HSE06 gives BaSr3Ca4Sn4 intermetallic (Pm, No. 6) an average distance from Ba to its 16 nearest neighbors of 4.044 Å and an average distance from Sr to its 16 nearest neighbors of 4.022 Å.